* clean AlN(10-10), I atom (bonded to Al of the surface) of reacted SiH2I2 (split into H2ISi (on Al and N) and I (on Al)), surface coverage 1.08 nm⁻²: PBEsol ΔSCF on r²SCAN+rVV10 geometries (remark: its lab check passed, but had no case like this; other products may be lower) core-level I 3d5/2 binding energy (from the vacuum level of the adsorbate-free surface, calibrated to one measured line) 624.60 eV
* am-SiO2 with a surface OH concentration of 4.1 per nm², I atom (in GeI2; bonded to Ge; one of 2 alike) of the adsorbed product of the step O-H* + O-GeI3* → (O)2GeI2* + HI (earlier: GeI4 binds at O-H and loses I as HI), surface coverage 0.69 nm⁻²: r²SCAN ΔSCF on r²SCAN+rVV10 geometries (remark: its lab check passed, but had no case like this; one small patch, and a learned potential made the glass; the surface is metastable, as it has a lower form; the product may have lower forms) core-level I 3d5/2 binding energy (from the vacuum level of the adsorbate-free surface, calibrated to one measured line) 626.52 eV
* bare Cu(111) surface, I atom (bonded to 3 Cu of the surface; one of 3 alike) of reacted GaI3 (split into GaI (on Cu) and 2 × I (on Cu)), surface coverage 1.14 nm⁻²: RPBE ΔSCF on r²SCAN+rVV10 geometries (remark: its lab check passed, but had no case like this; other products may be lower) core-level I 3d5/2 binding energy (from the Fermi level, calibrated to one measured line) 619.45 eV
* am-HfO2 with a surface OH concentration of 6.7 per nm², I atom (bonded to Si; accepting an H bond from O; one of 3 alike) of intact adsorbed SiI4, surface coverage 0.84 nm⁻²: PBEsol ΔSCF on r²SCAN+rVV10 geometries (remark: its lab check passed, but had no case like this; one small patch, and a learned potential made the glass; at best metastable, as a reacted form is lower) core-level I 3d5/2 binding energy (from the vacuum level of the adsorbate-free surface, calibrated to one measured line) 623.33 eV
* hydroxylated (-111) face of monoclinic-phase ZrO2 bearing 4.5 bridging OH groups per square nanometer, I atom (bonded to Si) of intact adsorbed SiH2I2, surface coverage 0.75 nm⁻²: HSE06 ΔSCF on r²SCAN+rVV10 geometries (remark: its lab check passed, but had no case like this; at best metastable, as a reacted form is lower; a bond of the surface opens) core-level I 3d5/2 binding energy (from the vacuum level of the adsorbate-free surface, calibrated to one measured line) 623.29 eV
* bare Co(0001) surface, I atom (bonded to Hf, and to 3 Co of the surface) of intact adsorbed HfI4, surface coverage 1.19 nm⁻²: r²SCAN ΔSCF on r²SCAN+rVV10 geometries (remark: its lab check passed, but had no case like this) core-level I 3d5/2 binding energy (from the Fermi level, calibrated to one measured line) 620.02 eV
* bare Mo(110), I atom (bonded to 3 Mo of the surface) of reacted TiI4 (split into I3Ti (on Mo) and I (on Mo)), coverage 0.89 per nm²: PBEsol ΔSCF on r²SCAN+rVV10 geometries (remark: its lab check passed, but had no case like this; other products may be lower) core-level I 3d5/2 binding energy (from the Fermi level, calibrated to one measured line) 620.22 eV